Calculated properties

Task: estimate the GGA-PBEsol result for orthorhombic GeBi3O7 (No. 20).
Answer: formation energy from the elements -1.34 eV/atom

Task: estimate the optPBE-vdW result for trigonal TaRu2P2 (No. 164).
Answer: formation energy from the elements -0.49 eV/atom

Q: What does HSE give for tetragonal silver indium telluride (AgInTe2) (No. 122)?
A: The formation energy from the elements is -0.42 eV/atom.
Measurements on it find a formation enthalpy of -123 kJ/mol.

Q: What does PET-MAD-S 1.6 (machine-learned potential) give for hexagonal Sc4C2SbAs (No. 187)?
A: The formation energy from the elements is -0.95 eV/atom.

Task: estimate the MACE-MPA-0+D3(BJ) (machine-learned potential) result for inverse perovskite Sr3SnO.
Answer: formation energy from the elements -1.67 eV/atom

Task: estimate the r2SCAN-L result for trigonal LuAlSi2 (No. 164) (remark: doubtful: it includes the strain energy of another functional's geometry).
Answer: formation energy from the elements -0.35 eV/atom

Task: estimate the r²SCAN result for BaCu2Sb2 (P4/nmm).
Answer: formation energy from the elements -0.55 eV/atom

Q: What does PET-OMat-S (machine-learned potential) give for orthorhombic Au6CdSb (No. 25)?
A: The formation energy from the elements is -0.06 eV/atom.

Q: What does LAK give for orthorhombic IrSbTe (No. 31)?
A: The formation energy from the elements is -0.48 eV/atom.

Q: What does GGA-PBEsol give for orthorhombic La4In5Te13 (No. 55)?
A: The formation energy from the elements is -0.85 eV/atom.

Task: estimate the r2SCAN+D3(BJ) result for monoclinic CsCdTlP2 (No. 12) (remark: doubtful: it includes the strain energy of another functional's geometry).
Answer: formation energy from the elements -0.21 eV/atom

Q: What does r²SCAN give for tetragonal IrPtAg3Al5 (No. 99)?
A: The formation energy from the elements is -0.39 eV/atom.